DFT results

At the optB88-vdW on rev-vdW-DF2 geometries level, an ordered monolayer of the sulfonic acid C18H38O3S (R-SO3H → RSO3* + ½ H2, R = octadecyl) on clean Cu(100) single-crystal surface (Γ = 3.94 molecules nm⁻², 1/cell) (remark: not checked against measurements) shows a SAM formation energy per molecule vs the unfunctionalized surface and gas-phase precursor (negative if exothermic) of -3.54 eV. According to rev-vdW-DF2, an ordered monolayer of the phosphonic acid C11H26NO3P (R-PO(OH)2 → RPO3H* + H*, R = 11-aminoundecyl, H* on a surface anion) on clean (-111) surface of monoclinic HfO2 (Γ = 4.58 molecules nm⁻², 2/cell) (remark: not checked against measurements; a proton has passed between the heads, so the equation gives their average form) has a SAM formation energy per molecule vs the unfunctionalized surface and gas-phase precursor (negative if exothermic) of -3.56 eV and a reaction energy per unit area relative to the uncoated surface and gas-phase molecules (negative = favorable) of -16.3 eV/nm².